r2SCAN+rVV10 run on R-3c Al2O3 (01-12) with an I41/a SrWO4 (101) overlayer finished: work of separation = 0.939 J/m², shortest distance across = 1.88 Å, interface dipole = -1.99 eV
r2SCAN+rVV10 run on Fm-3m Cs2GeF6 (111) with a Fm-3m Pb (111) overlayer finished: shortest distance across = 3.58 Å, interface dipole = 0.629 eV
r2SCAN run on Cu2Mg11S12 [P-3m1] finished: net moment = 0.0 μB/atom
r2SCAN+rVV10 run on I4mm Pb2ZrTiO6 (110) [perovskite (100)] with a Fm-3m LiF (100) overlayer finished: work of separation = 1.28 J/m², shortest distance across = 2.11 Å, interface dipole = -0.190 eV
r2SCAN+rVV10 with HSE06 band edges run on P-4m2 AlInAs2 (100) [zincblende (110)] contacted by P-6m2 MoP (10-11) (remark: this method failed a lab check: a barrier's change between two metals on one substrate) finished: electron barrier = 0.605 eV, hole barrier = 0.793 eV
r2SCAN+rVV10 run on Fm-3m SrS (100) with an Im-3m Nb (100) overlayer finished: shortest distance across = 2.64 Å, interface dipole = 1.60 eV
HSE06 + spin-orbit coupling run on In0.75Ga0.25As/In0.625Al0.375As on In0.75Al0.25As(001) finished: electron barrier from the first layer into the second = 0.472 eV, hole barrier from the first layer into the second = 0.156 eV, computed first layer's gap = 0.415 eV, computed second layer's gap = 1.04 eV
r2SCAN+rVV10 run on TaC (100)–monolayer MoSe2 interface finished: unrelaxed work of separation = 0.652 J/m², spacing = 3.07 Å, work function of the contact = 3.65 eV, change of vacuum level on adding the sheet = 0.482 eV
r2SCAN+rVV10 run on Fm-3m ThN (111) with a Fm-3m HfN (100) overlayer, lattice match 3 finished: work of separation = 3.21 J/m², shortest distance across = 2.05 Å, contact potential = -2.36 eV
r2SCAN+rVV10 with HSE06 band edges run on P63mc ZnO (11-20) contacted by P63/mmc Ti (0001) (remark: this method failed a lab check: a barrier's change between two metals on one substrate) finished: electron barrier = -0.132 eV, hole barrier = 2.65 eV
r2SCAN+rVV10 with HSE06 band edges run on Fm-3m LiF(100) on P-3m1 Pr2O3(0001) (remark: 4f levels left out) finished: valence offset (film less substrate) = -3.07 eV, conduction offset (film less substrate) = 3.59 eV
r2SCAN+rVV10 run on P-3m1 Ba5Nb4O15 (0001) with a P-3m1 CaI2 (0001) overlayer finished: work of separation = 0.234 J/m², shortest distance across = 3.54 Å, interface dipole = 0.219 eV
r2SCAN+rVV10 run on Fm-3m KF(100) on F-43m BN(100), fit 2 finished: work of separation = 1.24 J/m², shortest distance across = 1.66 Å, interface dipole = -5.05 eV
r2SCAN+rVV10 with HSE06 band edges run on F-43m InP (111)B/P-3m1 Li2CeP2 (0001) heterojunction finished: valence offset (film less substrate) = 0.575 eV, conduction offset (film less substrate) = 0.522 eV
r2SCAN+rVV10 run on Pnma K2SO4 (001) with a Fm-3m KF (100) overlayer finished: work of separation = 0.301 J/m², shortest distance across = 2.60 Å, interface dipole = 0.177 eV
r2SCAN+rVV10 run on I4/mmm In(101) on F-43m VFeSb(110) finished: shortest distance across = 2.64 Å, interface dipole = -0.130 eV